DFT results

With r²SCAN, we obtain for ZnBeS2 in P-4m2 ((001) in-plane biaxial strain of -1.5%) an a of 3.556 Å, a length of lattice vector c of 5.265 Å, a crystallographic density Dx of 3.456 g/cm3, a mean NN distance of 2.172 Å, a shortest center-to-vertex distance in the Zn coordination polyhedron of 2.300 Å and a distance from Zn to its farthest first-shell neighbor of 2.300 Å.
With r²SCAN, we obtain for GaInAsSb in P4mm an a of 3.862 Å, a length of lattice vector c of 6.969 Å, a crystallographic density Dx of 6.090 g/cm3, a mean NN distance of 2.657 Å, a shortest center-to-vertex distance in the Ga coordination polyhedron of 2.717 Å and a distance from Ga to its farthest first-shell neighbor of 2.772 Å.